Simulation summary

rhombohedral AlVF6 (aluminum vanadium fluoride) [R-3] by r2SCAN+U => atomic volume 12 Å3/atom